Calculated properties

RPBE on r2SCAN geometries run on hafnium carbide (space group Fm-3m), Pd solute, element-rich limits at μi = μi(pure element) or where a vacancy formation energy reaches zero, other compounds neglected (remark: the same calculation in r2SCAN missed its lab check; this route is in doubt) finished: Q (V_Hf mechanism, equilibrium, Hf-rich, from the most stable site) = 12.25 eV, equilibrium activation energy Q for diffusion via Hf vacancies in the C-rich limit, measured from its lowest-energy site = 9.45 eV